DFT results

With optB88-vdW//rev-vdW-DF2, we obtain for the reaction dmap* → CH3N(CH3)CH2C(CH3)O* + H* on Al-terminated NiAl(100) (dmap: 1-dimethylamino-2-propoxide) (remark: the same calculation in rev-vdW-DF2 missed its lab check; the barrier may be too low, as DFT didn't follow the whole path) an activation barrier from the adsorbed reactant of 0.93 eV.

With harmonic transition-state theory on RPBE//rev-vdW-DF2, we obtain for the loss of one O atom from adsorbed HCHO to the Al/Ru-terminated RuAl(110) surface, leaving CH2* and O* a log10 of the forward rate constant in s⁻¹ (200 °C) of 5.5, a log10 of the forward rate constant in s⁻¹ (300 °C) of 6.9, a log10 of the forward rate constant in s⁻¹ (400 °C) of 7.8, a log10 of the backward rate constant in s⁻¹ (300 °C, per site at unit coverages) of 0.5 and a log10 of the reaction probability per collision from the gas (300 °C) of -2.8.